Computed values

Crystal; Symmetry; Functional; Result
Cd4RbP3; R-3m; r2SCAN+rVV10 shifted to the HSE06 gap; "calculated onset above band gap 0.05 eV; onset of direct absorption at 10 per μm 2.08 eV; direct absorption at 589 nm 12 per μm; efficiency of an ideal solar cell 0.5 μm thick by direct absorption 16.3 %"
CuBiBaSe3; P21/m; r2SCAN+rVV10; "mean Bader charge (Ba) 1.43 e; mean Bader charge (Bi) 1.22 e; mean Bader charge (Cu) 0.32 e; mean Bader charge (Se) -0.99 e"
IrNi4Mn; Cmmm; r²SCAN; "plasma frequency 4.54 eV; rms Fermi velocity 3.50 ×10⁵ m/s; resistivity times mean free path 10.0 ×10⁻¹⁶ Ω m²; lowest plasma frequency 4.02 eV; highest plasma frequency 5.12 eV; resistivity times mean free path along best axis 8.14 ×10⁻¹⁶ Ω m²"
Cs2CeW3O12; R-3m; r2SCAN shifted to the HSE06 gap; "onset of direct absorption at 1 per μm 3.79 eV; calculated onset above band gap 0.48 eV; onset of direct absorption at 10 per μm 4.00 eV; direct absorption at 589 nm 0.00 per μm; efficiency of an ideal solar cell 0.5 μm thick by direct absorption 0.5 %"